First-principles data

initially clean Cu(110) with 1.4 Cl atoms added per nm², recoil ejection of CuCl from the surface, kick along the outward normal to the group CuCl as a whole with ligands that it shared with its neighbours, which has 7 Cu-Cu and 1 Cl-Cu bonds to the surface and whose Cu lies 1.83 Å below the highest atom, 0.72 nm² cell at 0 K, one trajectory after a recoil of 4.452 eV | r²SCAN molecular dynamics | normal component of the CuCl kinetic energy after 20.61 fs: 3.68 eV | normal component of the CuCl kinetic energy after 37.28 fs: 2.84 eV | normal component of the CuCl kinetic energy after 63.94 fs: 1.84 eV | normal component of the CuCl kinetic energy after 90.71 fs: 1.19 eV | normal component of the CuCl kinetic energy after 130.9 fs: 0.61 eV | normal component of the CuCl kinetic energy after 184.48 fs: 0.27 eV